DFT results

## CrSnO4 (space group Cmmm)
r2SCAN meta-GGA results
Cr spin moment magnitude (with SOC): 1.85 μB
net spin moment with SOC: 2.00 μB per formula unit

## MnPtCl6 (space group C2)
r2SCAN+U+rVV10 results
Mn spin moment magnitude (with SOC): 4.47 μB
net spin moment with SOC: 5.00 μB per formula unit

## GdPtGe (space group Pnma)
r2SCAN meta-GGA results
Gd spin moment magnitude (with SOC): 7.03 μB

## EuSb2F12 (space group C2)
r2SCAN+rVV10 results
Eu spin moment magnitude (with SOC): 6.64 μB
net spin moment with SOC: 6.93 μB per formula unit